Calculations on barium yttrium telluride (BaY2Te4) [No. 62] with r2SCAN meta-GGA yield a lattice thermal conductivity in its best direction at 300 K by the Boltzmann equation in r2SCAN of 2.53 W/(m K).
Calculations on Ca3SbBO3 [No. 194] with r²SCAN+rVV10 yield a lattice thermal conductivity in its best direction at 300 K by the Boltzmann equation in r2SCAN of 3.66 W/(m K).
With r2SCAN meta-GGA, we obtain for lead zirconium oxide (PbZrO4) [No. 13] (temperature: 300, grain: 20) a lattice thermal conductivity in its best direction at 300 K by the Boltzmann equation in r2SCAN of 10.34 W/(m K), a mean lattice thermal conductivity with one isotope of each element at 300 K by the Boltzmann equation in r2SCAN of 9.01 W/(m K), a share of the heat-carrying phonons' scattering that is by four-phonon collisions at 300 K by the Boltzmann equation in r2SCAN of 3.4 %, a free path beyond which half of the heat is carried at 300 K by the Boltzmann equation in r2SCAN of 49.2 nm, a lattice thermal conductivity along a at 300 K by the Boltzmann equation in r2SCAN of 9.69 W/(m K) and a lattice thermal conductivity along b at 300 K by the Boltzmann equation in r2SCAN of 6.97 W/(m K).
With r²SCAN+rVV10, we obtain for potassium palladium selenide (K2PdSe2) [No. 71] a lattice thermal conductivity in its best direction at 300 K by the Boltzmann equation in r2SCAN of 5.12 W/(m K).
With r²SCAN+D4, we obtain for WTeS [P-3m1] a lattice thermal conductivity in its best direction at 300 K by the Boltzmann equation in r2SCAN of 44.01 W/(m K).
With r2SCAN meta-GGA, we obtain for BaIn2Te2S2 [Cccm] a lattice thermal conductivity in its best direction at 300 K by the Boltzmann equation in r2SCAN of 1.84 W/(m K).
Calculations on Ga2SiTe [No. 122] with r2SCAN meta-GGA yield a lattice thermal conductivity in its best direction at 300 K by the Boltzmann equation in r2SCAN of 12.26 W/(m K) and a share of the lattice thermal conductivity in r2SCAN at 300 K that is left in grains of 50 nm of 33.8 %.
Calculations on chalcopyrite CuGaTe2 [I-42d] (temperature: 300) with r2SCAN meta-GGA yield a lattice thermal conductivity in its best direction at 300 K by the Boltzmann equation in r2SCAN of 11.86 W/(m K), a mean lattice thermal conductivity with one isotope of each element at 300 K by the Boltzmann equation in r2SCAN of 12.08 W/(m K), a share of the heat-carrying phonons' scattering that is by four-phonon collisions at 300 K by the Boltzmann equation in r2SCAN of 14.9 %, a free path beyond which half of the heat is carried at 300 K by the Boltzmann equation in r2SCAN of 176.6 nm, a lattice thermal conductivity along a at 300 K by the Boltzmann equation in r2SCAN of 11.83 W/(m K) and a lattice thermal conductivity along b at 300 K by the Boltzmann equation in r2SCAN of 11.83 W/(m K). As measured, it has a thermal conductivity of 0.064 W/(cm K) (chalcopyrite).